DFT results

Task: estimate the HSE result for the Ca–Sc complex (CaGa–ScGa) in hexagonal gallium(III) nitride (charge 0, spin 1/2, about C1 symmetry, nucleus: Ga with 4 N at 1.92 to 1.99 Å, 1.99 Å from the atom with the most spin) (remark: the isotropic part lacks core polarization).
Answer: ⁶⁹Ga A-tensor eigenvalue of least magnitude -76.6 MHz, ⁶⁹Ga principal hyperfine coupling constant (second largest in magnitude) -80.3 MHz and ⁶⁹Ga principal hyperfine coupling constant (largest in magnitude) -84.7 MHz